Computed values

At the r2SCAN level, the Br3 Li1 Pb3 S4 Si1(12-30) surface in P6_3, No. 173 (remark: perhaps lowered by a distortion) shows a surface energy of 0.3 J/m2.
At the PBE0 level, La5 O12 Ta2 in C2/m, No. 12 shows a largest atomic moment of 0.17 μB, a magnetisation of 0.00 T and a lead of parallel spins over the best other order of -4 meV per magnetic atom.
According to r2SCAN, SrSn3F12 in C2 has a hole self-trapping energy of 1.68 eV and a depth of the self-trapped hole's level of 3.32 eV.
At the r2SCAN level, the Ga1 Mg2 Ni3(0001) surface in R-3m, No. 166 (spin-paired calculation) shows a surface energy of 1.7 J/m2.
At the r2SCAN+U+rVV10 level, the Cu2 Ga4 O7(100) surface in C2/m, No. 12 shows a surface energy of 0.9 J/m2.
According to r2SCAN, Gd3TiO6 in Ia-3 has a shear modulus of 55 GPa and a Young's modulus of 148 GPa.
At the r2SCAN level, Ba2 Bi1 Nb1 O6 in R-3, No. 148 shows a volume of 16 Å³/atom.
At the r2SCAN+rVV10 level, Hg4 S1 Se1 Te2 in I-42m, No. 121 shows a density of 7.85 g/cm³, an energy above competing phases of 37 meV/atom, a cohesive energy of 1.89 eV/atom and a states at Fermi level of 0.01 per eV per atom.
According to r2SCAN+rVV10, CdIn4Sb4S in R3m has a bulk modulus of 47 GPa.
At the r2SCAN+rVV10 level, CsZr4N5 in P-6m2 shows a shear modulus of 94 GPa and a Young's modulus of 236 GPa.
According to r2SCAN, Co3 Ge2 in Pnma, No. 62 has a formation energy of 0.0 eV/atom.
At the HSE06 level, Ag3 Ge2 Na1 O6 in P6_3/mcm, No. 193 shows a calculated least direct gap of 1.76 eV and a calculated band gap with spin-orbit coupling of 1.75 eV.
At the r2SCAN level, the (211) surface of BaSr2GeO5 in I4/mcm (remark: perhaps lowered by a distortion) shows a surface energy of 1.1 J/m2.
According to r2SCAN, the (001) surface of CsSc3Ru2Sn in P4/nmm has a surface energy of 0.1 J/m2.
At the r2SCAN level, As4 F30 Ti1 Y2 in P-1, No. 2 shows a bulk modulus of 16 GPa.
According to r2SCAN, Ba24Zr2TaMoO32 in P4/mmm has a bulk modulus of 80 GPa.
According to r2SCAN+rVV10, N17 Ti16 in P-3m1, No. 164 has a density of 5.33 g/cm³, an energy above competing phases of 82 meV/atom, a cohesive energy of 6.76 eV/atom and a states at Fermi level of 0.38 per eV per atom.
At the HSE06+D3 level, Cu3 La1 S3 in R-3, No. 148 shows a volume of 18 Å³/atom.
At the HSE06 level, Ti7Sn3O20 in Cmmm shows a calculated least direct gap of 3.30 eV and a calculated band gap with spin-orbit coupling of 3.30 eV.
According to r2SCAN, the Fe4 Hf1 Sc1(210) surface in F-43m, No. 216 has a surface energy of 2.5 J/m2.
According to r2SCAN, Lu4 Te5 in I4/m, No. 87 has a density of 8.25 g/cm³, an energy above competing phases of 17 meV/atom, a cohesive energy of 4.63 eV/atom and a states at Fermi level of 0.35 per eV per atom.
At the r2SCAN level, Ni3GeB in Im-3 shows a volume of 11 Å³/atom.
At the r2SCAN+rVV10 level, Cs2 P2 Ru4 Si2 Th1 in I4/mmm, No. 139 shows a formation energy of -0.8 eV/atom.
According to HSEsol, Cd2 F9 H6 N3 Zn4 in Pmn2_1, No. 31 has a volume of 12 Å³/atom.
At the r2SCAN level, the Hg2Ta2O7 pyrochlore(111) surface (remark: may be polar) shows a surface energy of 1.2 J/m2.
At the r2SCAN level, Zr2SbN2 in P-3m1 shows a density of 6.52 g/cm³, an energy above competing phases of 100 meV/atom, a cohesive energy of 6.16 eV/atom and a states at Fermi level of 0.29 per eV per atom.
According to r2SCAN, MgRhGa2 in Cmcm has a magnetic moment of 0.0 μB/atom.
At the r2SCAN+rVV10 level, the Te1 Zr1(001) surface in I4_1md, No. 109 shows a surface energy of 1.4 J/m2.
At the r2SCAN level, Ba1 Se3 Ta1 in P6_3/mmc, No. 194 shows a bulk modulus of 48 GPa.
At the HSE06 level, K2 Mg1 O4 Sn1 in Pc, No. 7 shows a formation energy of -1.9 eV/atom.
At the r2SCAN level, TlCa2VRe2O12 in C2/c shows a magnetic moment of 0.0 μB/atom.
According to the study of a defect (r2SCAN+rVV10, against HSE06's band edges), a H interstitial in monoclinic InSe has a defect's formation energy in mid-gap, under the growth that favours it of 1.80 eV.